Simulation summary

1. α-cristobalite SiO2(101) with 4.9 single silanols per nm², band of the symmetric C-H stretch of CH2 bonded to C and Mo (one mode per cell) at the reacting site after the step O-MoCl4* + BEt3 → O-MoEtCl3* + BEt2Cl (earlier: MoCl5 binds at O-H and loses Cl as HCl), 1.6 nm² cell: r²SCAN+rVV10 (remark: the product may have lower forms) d_avg of the bonds involved in the stretching mode 1.088 Å, longitudinal interatomic force constant (Cartesian IFC) of the bond 31.4 eV/Å²
2. hydroxylated (-111) face of monoclinic-phase HfO2 with singly coordinated OH at 2.3 nm⁻² and bridging OH at 2.3 nm⁻², band of the antisymmetric Hf-O stretch of O bonded to two Hf and Ru (mixed with the antisymmetric Hf-O stretch of O bonded to three Hf and Ru; Ru-C stretch of CH bonded to two C and Ru; one mode per cell) at the reacting site after the step O-H* + RuCp2 → O-Ru(C5H5)* + CpH, lateral cell size 1.3 nm²: r²SCAN+rVV10 (remark: not checked against measurements; the product may have lower forms; less sure, as it couples to atoms that were held) absolute IR intensity A per cell (E-field perpendicular to the surface) 4.7 km/mol
3. titanium silicide TiSi (Pnma), Zr atom occupying a Si lattice site, rich limits from the elemental reference phases or the onset of spontaneous vacancy formation, neglecting secondary compound phases: PBEsol on r²SCAN geometries (remark: not checked against measurements) Zr impurity formation energy in the Ti-rich limit, referenced to bulk Zr 2.03 eV, Zr impurity formation energy in the Si-rich limit, referenced to bulk Zr 3.74 eV
4. amorphous oxide with a metal composition of In:Ga:Zn = 4:1:1, Ga atom (bonded to 4 O at 1.82 to 1.88 Å), melt-quench model no. 5, without defects: LAK on r²SCAN geometries (remark: such values missed their lab check; a learned potential made the glass) nuclear quadrupole coupling constant C_Q of ⁷¹Ga 15.0 MHz
5. amorphous In-Ga-Zn oxide (In:Ga:Zn = 2:3:1), O atom (bonded to 3 In and 1 Ga; 2.55 Å from the defect) at an O vacancy holding one H (charge +1; as H on metal; the missing O was bonded to 3 In and 1 Ga; nearest metals In at 2.3 Å, In at 2.4 Å, Ga at 2.4 Å, In at 2.5 Å and Ga at 2.8 Å): LAK on r²SCAN geometries (remark: such values missed their lab check; a learned potential made the glass) ¹⁷O quadrupolar coupling constant C_Q 2.65 MHz
6. [VCl2(OH)2(H2O)2]⁻ anion in water, octahedrally coordinated, triplet spin state: ωB97M-V/SMD//B3LYP-D4 with 12 explicit outer waters total outer-water charge (IAO) -0.21 e
7. atomic C coadsorbed with a pre-existing CO adlayer (3.0 nm⁻²) on Si-terminated Mo3Si(110), simulation cell of 1.35 nm² in the surface plane: r²SCAN+rVV10//rev-vdW-DF2 (remark: the same calculation in rev-vdW-DF2 missed its lab check on clean surfaces) ΔE_form (ref. CH4(g) and H2(g)) 2.63 eV, ΔE_ads relative to the clean surface (positive = weaker adsorption) -0.05 eV
8. w-AlN, Ti-O pair (Ti_Al–O_N), charge 0, spin 1, about Cs symmetry, nucleus: Al with 4 N at 1.84 to 1.91 Å, 3.15 Å from the atom with the most spin, mean of 2 alike: DD-PBE0 on HSE06 geometries (remark: the sign means little, as η is near 1) ²⁷Al quadrupolar coupling constant -3.44 MHz
9. InGaZnO4 in the amorphous state, Zn atom (bonded to 4 O; 3.06 Å from the defect) at an O vacancy holding one H (charge -1; as H on metal; the missing O was bonded to 3 In; nearest metals In at 1.7 Å, In at 1.8 Å, In at 2.2 Å, Zn at 3.1 Å and In at 3.2 Å): r2SCAN (remark: not checked against measurements; a learned potential made the glass; it may ionize in a larger cell; metals trap two of the electrons, and in HSE06 such forms are almost never as stable as charge +1; without the cell's charged background, about 0.2 eV higher per unit of positive charge; with the core hole its sign may differ) Zn 1s binding energy shift without final-state effects, relative to the Zn average in the defect-free film 0.07 eV, defect-induced initial-state shift in the Zn 1s binding energy of the same atom -0.02 eV
10. bare Ta(110), O atom (bonded to C, and to 3 Ta of the surface) of intact adsorbed acetylacetone (enol), coverage 0.81 per nm²: RPBE ΔSCF on r²SCAN+rVV10 geometries (remark: its lab check passed, but had no case like this) O 1s BE (vs. E_F, one-point calibration to experiment) 531.97 eV
11. bare silver (111) substrate, band of the symmetric C-H stretch of CH3 bonded to N (2 modes per cell) at the reacting site after the step SiMe3(NMe2) → SiMe3* + NMe2*, lateral cell size 1.2 nm²: r²SCAN+rVV10 (remark: not checked against measurements; the product may have lower forms) absolute IR intensity A per cell (E-field perpendicular to the surface) 39 km/mol
12. aluminum arsenide AlAs (F-43m), cleavage along the (111) plane, fracture surfaces ending in Al and As layers respectively, originally 2.46 Å apart: r²SCAN+rVV10 on r²SCAN geometries (remark: not checked against measurements; may depend on the slab's thickness) ideal work of separation to form two surfaces relaxed with (1×1) periodicity 3.27 J/m^2, rigid W_sep (both faces together, unrelaxed) 3.38 J/m^2
13. clean InAs(110), reaction AlMe3 → AlMe2* + Me* (dissociative adsorption), 1.57 nm² slab cell: HSE06-D3(BJ)//r²SCAN+rVV10 (remark: r2SCAN+rVV10 missed its lab check on barriers) energy barrier measured from the adsorbed state 0.53 eV, TS energy vs. separated reactants -0.87 eV, reverse activation energy 0.41 eV
14. product complex of the gas-phase ligand exchange MoO2F2 + Al(N(CH3)2)3 → MoO2(N(CH3)2)F + Al(N(CH3)2)2F, singlet state: ωB97X-D3(BJ) entropy relative to the separated reactants at 298 K and 1 bar -178.3 J/(mol K), Mo–N bond length (additional bond between the reactants) 2.10 Å, Mo-N MBO (additional reactant–reactant bond) 0.64, F–Al bond length (additional bond between the reactants) 1.72 Å, F-Al MBO (additional reactant–reactant bond) 0.81, total Hirshfeld charge of the reactant 1 fragment -0.35 e
15. substitutional B on the Si site with added H near the SiO2/Si(001) interface, at a depth of 0.6 Å in the Si from interface 1: HISS (remark: one site in one model; shallow levels aren't counted) charge state stable for all Fermi levels in the Si band gap 0.00 e
16. a-GaZnO (Ga:Zn = 1:2), O atom (bonded to 3 Ga; 3.53 Å from the defect) at interstitial H (charge +1; as a hydroxyl; nearest metals Ga at 2.4 Å, Zn at 2.5 Å, Zn at 2.5 Å, Zn at 2.7 Å and Zn at 2.7 Å): HSE06 on r²SCAN geometries (remark: such values missed their lab check; a learned potential made the glass; includes a lasting rearrangement of the glass) ¹⁷O quadrupolar coupling constant C_Q 5.42 MHz
17. reaction SiF* → F* + Si* on Si-terminated tetragonal WSi2(112) precovered with 4.8 Cl per nm², simulation cell of 1.24 nm² in the surface plane: harmonic transition-state theory on rev-vdW-DF2 (remark: this method missed its lab check on clean surfaces' barriers) log10 of the rate constant of the forward reaction in s⁻¹ at 200 °C -2.3, log10 of the rate constant of the forward reaction in s⁻¹ at 300 °C 0.3, log10 of the rate constant of the forward reaction in s⁻¹ at 400 °C 2.1
18. *Ni(CH2CHCH2) + *O → *Ni(CH2CHCH) + *OH on Ni(111): optB88-vdW//rev-vdW-DF2 (remark: the same calculation in rev-vdW-DF2 missed its lab check) E_act vs. separately adsorbed reactants 1.44 eV
19. a-InZnO (In:Zn = 1:2), O atom (neighbours Zn at 1.97 Å (which has 4 O), Zn at 1.97 Å (5 O), In at 2.16 Å (5 O), In at 2.21 Å (5 O); 3.61 Å from the defect) at an O vacancy (charge +2; the missing O was bonded to 2 In and 2 Zn; nearest metals Zn at 2.1 Å, Zn at 2.3 Å, In at 2.4 Å, In at 2.4 Å and Zn at 2.8 Å), broadening of 1 eV, energy axis shifted so the ZnO peak matches experiment: LAK with a full core hole on r²SCAN geometries (remark: not checked against measurements; a learned potential made the glass; includes a lasting rearrangement of the glass) O K-edge absorption intensity at the top of peak 1 of 2 (as a cross section) 0.94 Mb, X-ray absorption cross-section σ at the 2nd of 2 O K-edge peaks 0.48 Mb
20. CH3O adsorbed on Ru(10-15) precovered with 1.8 acac per nm², 1.69 nm² cell, acac: acetylacetonate: rev-vdW-DF2 net adsorbate charge (Bader partitioning of the electron density) -0.47 e, adsorption-induced work function change 0.17 eV, highest-frequency harmonic mode of the adsorbate 2991 cm^-1
21. bare molybdenum (110) substrate, band of the wag of H bonded to Mo and Si (mixed with the motion of the slab's own bonds; one mode per cell) at the reacting site after the step Si2H6 → SiH3* + SiH3*, lateral cell size 1.1 nm²: r²SCAN+rVV10 (remark: not checked against measurements; the product may have lower forms) absolute IR intensity A per cell (E-field perpendicular to the surface) 1.0 km/mol
22. monoclinic ZrO2, Ti atom occupying a Zr lattice site, charge -1, spin 1/2, about C1 symmetry, nucleus: Ti with 7 O at 2.03 to 2.34 Å, part of the defect and with the most spin: PBEsol on HSE06 geometries (remark: transition-metal guests' couplings missed their lab check; much of the isotropic part may be the PAW potential's error; the orbital term is left out, and may be large) ⁴⁷Ti isotropic hyperfine coupling constant 31.4 MHz
23. C (Fd-3m), N-Be pair (N_C–Be_C), global-minimum configuration found for each charge state: DD-r²SCAN relaxation volume (charge state +1, electron reservoir at the VBM) 3.6 Å³, Ω_rel for q = +1 with E_F at the conduction-band minimum 4.4 Å³, linear strain dependence of the formation energy under in-plane biaxial tension on (001), defect charge +1, Fermi level pinned at the valence band edge -187 meV/%, minimum ∂E_form/∂ε over orientations, uniaxial tension along [110] with lateral relaxation, charge state +1, Fermi level at E_v -121 meV/%, max. dE_f/dε over orientations (uniaxial stress ∥ [110], tensile ε > 0, q = +1, E_F = E_VBM) -64 meV/%
24. a-GaZnO (Ga:Zn = 1:1), O atom (neighbours Ga at 1.88 Å (which has 4 O), Ga at 1.92 Å (3 O), Ga at 2.04 Å (5 O); 3.17 Å from the defect) at an O vacancy holding one H (charge 0; as H on metal; the missing O was bonded to 1 Ga and 2 Zn; nearest metals Zn at 1.6 Å, Ga at 1.9 Å, Zn at 1.9 Å, Ga at 3.3 Å and Ga at 3.4 Å): LAK on r²SCAN geometries (remark: not checked against measurements; a learned potential made the glass; this form is never the stable one in HSE06) isotropic ¹⁷O hyperfine constant a_iso -44.6 MHz, smallest-magnitude principal value of the ¹⁷O hyperfine tensor -34.6 MHz, intermediate-magnitude principal value of the ¹⁷O hyperfine tensor -34.8 MHz, ¹⁷O hyperfine principal value (largest in magnitude) -64.5 MHz